AgGa4 (space group Cmcm) by r2SCAN => main component Vzz of the EFG tensor at Ag -0.65 ×10²¹ V/m², Ag quadrupolar asymmetry parameter ηQ 0.34